DFT results

| compound | symmetry | system | theory | remark | isotropic ¹⁷O hyperfine coupling a [MHz] | axial ¹⁷O hyperfine coupling b (A∥ = a + 2b) [MHz] |
|---|---|---|---|---|---|---|
| HfO2 | Pca21 | Y on Hf's site next to interstitial H, charge -1, spin 1/2, about C1 symmetry, nucleus: O with 1 H at 1.53 Å, 2 Hf at 2.07 to 2.14 Å and 1 Y at 2.19 Å, 1.53 Å from the atom with the most spin | r²SCAN on HSE06 geometries | this charge is never the stable one; the electron may be partly the host's own; in a test radical the isotropic part was over 25% off the all-electron value | -138 | -43.6 |